Calculated properties

1. rutile TiO2 (P42/mnm), ruthenium incorporated on the titanium sublattice, charge -1, spin 1/2, about D2h symmetry, nucleus: Ru with 6 O at 2.00 to 2.05 Å, part of the defect and with the most spin: r2SCAN on HSE06 geometries (remark: not checked against measurements) quadrupole coupling eQVzz/h of ¹⁰¹Ru -119 MHz